Q: What does a mean-field microkinetic model on optB88-vdW//rev-vdW-DF2 (worse than guessing on published processes) give for thermal ALD of Ru on Ru(0001) from Ru(C6H6)(tmm), then CH3CH2I, then H2 (doses: 10 Pa for 2 s then 100 Pa for 10 s then 100 Pa for 10 s, with 5 s purges, tmm: trimethylenemethane) (remark: this model missed its lab check; the model has no sink for the precursor's carbon, so any that stays limits growth; self-limited growth, with solid C favoured)?
A: The net Ru gain per ALD cycle at a substrate temperature of 300 °C is 1.4 atoms/nm² and the net Ru gain per ALD cycle at a substrate temperature of 400 °C is 2.0 atoms/nm².